Calculated properties

Y6In2N (Fm-3m), Tl substituting for In, 1 out of 8
functional: vdW-DF-cx
remark: doubtful
mean density of states in a window of roughly ±0.4 eV centred on EF: 0.749 states/eV per atom

LaSbP2 (Cm), (010) surface, 11.9 Å film
functional: PBEsol
remark: doubtful: the gap is so narrow that the bands may be crossed or inverted
calculated direct band gap: 0.181 eV

D022 TaAl3
functional: OFR2
mean density of states in a window of roughly ±0.4 eV centred on EF: 0.175 states/eV per atom

Ti2Rh3, (001) film, about 8 Å thick, with Ir for the outermost Rh
functional: r2SCAN
calculated bandgap: 0.00 eV

SrAg2S2 (Fddd), Na substituting for Sr, 1 out of 6
functional: PET-OMat-S (machine-learned potential)
substitution energy: 2.73 eV

BaSrAgSbO6 (I-4)
functional: r2SCAN
compression modulus: 119 GPa

LaCoGe2(001) surface (Cmcm), 8.4-Å-thick slab
functional: LDA
mean density of states in a window of roughly ±0.2 eV centred on EF: 0.879 states/eV per atom

YPd2Sn (P63/mmc), neutral Sn-on-Pd antisite defect, 32-atom cell, μi = μi(pure element)
functional: PBEsol
remark: doubtful
formation enthalpy: 1.12 eV